Within r²SCAN, the Ti2ZnGa3 (151) surface (Cmmm) is found to have a surface energy per unit area of 1.59 J/m².
Within r2SCAN+rVV10, the Ga2MoO6 (110) surface (P42/mnm) is found to have a surface energy per unit area of 0.81 J/m².
Within r²SCAN, the TaW4 (121) surface (I4/m) is found to have a surface energy per unit area of 3.40 J/m².
Within r²SCAN, the (010) surface of ThSn2 (Cmcm) is found to have a surface energy per unit area of 1.06 J/m².
Within r²SCAN, the Be15VO16 (111) surface (P1) is found to have a surface energy per unit area of 1.18 J/m².
Within r2SCAN+rVV10, the MgAuIn (30-32) surface (P-62m) is found to have a surface energy per unit area of 0.91 J/m².
the Nb5InC2 (001) surface (Immm) was studied in r²SCAN, where its surface energy per unit area equals 2.00 J/m².
Within PBEsol, the (001) surface of Tl2PbBi (P4mm) (another cut) is found to have a surface energy per unit area of 0.34 J/m².
The (311) surface of Zr4Rh2N (Fd-3m) was studied in PBEsol, where its surface energy per unit area equals 2.20 J/m².
Within r²SCAN, the Mg3Al4Mo(HPO4)4(PO4)4·8H2O (001) surface (P1) (remark: may be polar) is found to have a surface energy per unit area of 0.69 J/m².
Within r²SCAN, the (001) surface of RaMn2P2 (I4/mmm) (no spin) (remark: may be polar) is found to have a surface energy per unit area of 1.31 J/m².
The (20-1) surface of Pb2BrCl3 (C2/m) was studied in r2SCAN+rVV10, where its surface energy per unit area equals 0.19 J/m².